Calculations on a single Sn_Ni substitutional defect in the first atomic layer of ferromagnetic Ni(100) with r2SCAN+rVV10 on rescaled rev-vdW-DF2 geometries (remark: the same calculation in rev-vdW-DF2 missed its lab check on pure metals) yield a Sn-for-Ni substitution energy vs. α-Sn and ferromagnetic bulk Ni of -1.82 eV and a segregation energy E_seg with respect to the same type of site at a depth of 5.2 Å (negative if this site is favoured) of -1.91 eV.

With B3LYP-D4/C-PCM, we obtain for the second transition state in the aqueous oxidation of the Si-Sb bond of SiF3-SbH2 (a cluster model of antimony-doped silicon) by HO2⁻ (3 further explicit waters, etchant at 1 mol/L, multistep oxidation; at this point: Sb-O forms, Si-Sb breaks, O-O breaks and H transfer) a d(Si–Sb) for the bond to the leaving group of 2.737 Å and a magnitude of the imaginary vibrational frequency of 275 cm-1.

With rev-vdW-DF2//r2SCAN+rVV10, we obtain for the reaction In* + 3 F* + iPrOH(g) → In vacancy + InF2(OiPr)(g) + HF(g) at a top In atom (originally bonded to 6 F) on (01-12) surface of InF3 (simulation cell with a 1.17 nm² cross-section parallel to the surface) (remark: r2SCAN+rVV10 missed its lab check on which materials etch) an energy of the overall reaction per atom removed of 4.41 eV.

Calculations on ZnS (wurtzite), Mg content 16.7% of cation sites (zero stress, single Zn40Mg8S48 SQS, lowest-energy unconstrained switching path found, 48 f.u. reversed) with HSE06 on r2SCAN+rVV10 geometries yield a theoretical E_gap (at the transition state) of 3.55 eV.